When Rh2P (Fm-3m) is calculated with the RPA on a second structure type (on r2SCAN's orbitals), the relative energy of the rutile phase in the random-phase approximation is 387 meV/atom and the absolute value of the energy difference ΔE with respect to the rutile-type polymorph in the random-phase approximation is 387 meV/atom.
We ran the RPA on a second structure type (on r2SCAN's orbitals) on IrSi2 (Fm-3m) and found that its relative energy of the rutile phase in the random-phase approximation is 251 meV/atom and its absolute value of the energy difference ΔE with respect to the rutile-type polymorph in the random-phase approximation is 251 meV/atom.
When fluorite-type PtAl2 is calculated with the RPA on a second structure type (on r2SCAN's orbitals), the relative energy of the rutile phase in the random-phase approximation is 358 meV/atom and the absolute value of the energy difference ΔE with respect to the rutile-type polymorph in the random-phase approximation is 358 meV/atom.
When NiSn2 (Fm-3m) is calculated with the RPA on a second structure type (on r2SCAN's orbitals), the relative energy of the rutile phase in the random-phase approximation is 93 meV/atom and the absolute value of the energy difference ΔE with respect to the rutile-type polymorph in the random-phase approximation is 93 meV/atom.